Calculated properties

LiYAsH (P4/nmm); r²SCAN; V/N: 15.5 Å³ per atom
Y3Bi2Se (P-3m1); r²SCAN+rVV10; V/N: 28.5 Å³ per atom
ScSbO4 (C2/c); r²SCAN; V/N: 11.2 Å³ per atom
Mn2Pd3Pt4 (C2/m); r²SCAN; V/N: 15.0 Å³ per atom
Y5TiP6 (C2/m); r²SCAN; V/N: 21.5 Å³ per atom
RbYMgBr6 (P-31c); r²SCAN+rVV10; V/N: 35.4 Å³ per atom
EuMo2Ge2N (P4/mmm); r²SCAN; V/N: 16.5 Å³ per atom
BaFeOsP2 (I-4m2); r²SCAN; V/N: 19.3 Å³ per atom
Y2NiZn3 (Pmm2); r²SCAN; V/N: 19.2 Å³ per atom
Ba2Cu3 (R-3m); r²SCAN; V/N: 28.7 Å³ per atom
Ag2TiV2S6 (C2/m); r²SCAN; V/N: 20.7 Å³ per atom
gamma-Pt2Zn11; r²SCAN; V/N: 14.2 Å³ per atom